Calculations on amorphous Sb49S27Se24 with DFT-r2SCAN (remark: a learned potential made the glass) yield a low-frequency dielectric constant of 26.5.

With DFT-r2SCAN, we obtain for amorphous Ga79In11W10 oxide (remark: a learned potential made the glass) a low-frequency dielectric constant of 11.5.

With DFT-r2SCAN, we obtain for amorphous 55Al2O3–45B2O3 (mol%) (remark: a learned potential made the glass) a low-frequency dielectric constant of 6.66.

Calculations on amorphous 66.7SiO2–14.7B2O3–12Y2O3–6.7Al2O3 (mol%) with DFT-r2SCAN (remark: a learned potential made the glass) yield a low-frequency dielectric constant of 6.56.

Calculations on amorphous Si40N35H25 (2.564 g/cm3) with DFT-r2SCAN (remark: a learned potential made the glass) yield a low-frequency dielectric constant of 8.58.

With DFT-r2SCAN, we obtain for amorphous Ta50Ti38Pb12 oxide (remark: a learned potential made the glass) a low-frequency dielectric constant of 22.4.

With DFT-r2SCAN, we obtain for amorphous As29Ge11Se35Te25 (remark: a learned potential made the glass) a low-frequency dielectric constant of 13.9.

Calculations on amorphous 50ZnO–25SiO2–20WO3–5MgO (mol%) with DFT-r2SCAN (remark: a learned potential made the glass) yield a low-frequency dielectric constant of 9.69.

Calculations on amorphous 95SiO2–5ZrO2 (mol%) with DFT-r2SCAN (remark: a learned potential made the glass) yield a low-frequency dielectric constant of 4.08.

With DFT-r2SCAN, we obtain for amorphous As25Se54Te21 (remark: a learned potential made the glass) a low-frequency dielectric constant of 15.8.

With DFT-r2SCAN, we obtain for amorphous Zr0.74La0.26O0.748N0.748 (remark: a learned potential made the glass) a low-frequency dielectric constant of 30.5.

Calculations on amorphous 56.2Ta2O5–22.3Al2O3–12.5WO3–8.9ZrO2 (mol%) with DFT-r2SCAN (remark: a learned potential made the glass) yield a low-frequency dielectric constant of 16.2.

Calculations on amorphous B0.43Al0.33Si0.24O0.648N0.648 with DFT-r2SCAN (remark: a learned potential made the glass) yield a low-frequency dielectric constant of 6.96.

With DFT-r2SCAN, we obtain for amorphous Ge24Se76 (remark: a learned potential made the glass) a low-frequency dielectric constant of 7.47.

Calculations on amorphous Ta50Ti24La15Nb11 oxide with DFT-r2SCAN (remark: a learned potential made the glass) yield a low-frequency dielectric constant of 22.6.

Calculations on amorphous Si0.51Ca0.3Al0.19O0.803N0.535 with DFT-r2SCAN (remark: a learned potential made the glass) yield a low-frequency dielectric constant of 9.80.

Calculations on amorphous 62.1SiO2–24.2La2O3–13.7ZrO2 (mol%) with DFT-r2SCAN (remark: a learned potential made the glass) yield a low-frequency dielectric constant of 12.9.

With DFT-r2SCAN, we obtain for amorphous 76.2TiO2–10.5Nb2O5–13.3HfO2 (mol%) (remark: a learned potential made the glass) a low-frequency dielectric constant of 26.2.

With DFT-r2SCAN, we obtain for amorphous 87.6SiO2–12.4Na2O (mol%) (remark: a learned potential made the glass) a low-frequency dielectric constant of 4.62.

Calculations on amorphous 90TiO2–10PbO (mol%) with DFT-r2SCAN (remark: a learned potential made the glass) yield a low-frequency dielectric constant of 31.4.

Calculations on amorphous As50Sb10Te40 with DFT-r2SCAN (remark: a learned potential made the glass) yield a low-frequency dielectric constant of 26.4.

Calculations on amorphous 50ZrO2–30TiO2–20PbO (mol%) with DFT-r2SCAN (remark: a learned potential made the glass) yield a low-frequency dielectric constant of 23.9.

With DFT-r2SCAN, we obtain for amorphous 90GeO2–10BaO (mol%) (remark: a learned potential made the glass) a low-frequency dielectric constant of 7.04.

With DFT-r2SCAN, we obtain for amorphous 70SnO2–25ZnO–5MgO (mol%) (remark: a learned potential made the glass) a low-frequency dielectric constant of 15.3.